{"formula": "layered hexagonal (held flat) ZnO with Li on 8.33% of the cation sites and Sc on 8.33% of the cation sites", "case": "stress-free, one quasi-random Zn40Li4Sc4O48 cell", "xc": "HSE06 on r²SCAN+rVV10 geometries", "remark": "not checked against measurements", "ΔE vs. wurtzite (B4) [meV per formula unit]": 65.9}
{"formula": "Ca-doped rocksalt Zn0.67Mg0.33O with 16.7% of the cation sites substituted", "case": "zero stress, one Zn24Mg16Ca8O48 special quasirandom structure (SQS)", "xc": "GGA-PBEsol", "remark": "the same calculation in r2SCAN+rVV10 missed its lab check", "ΔE vs. wurtzite (B4) [meV per formula unit]": 6.5}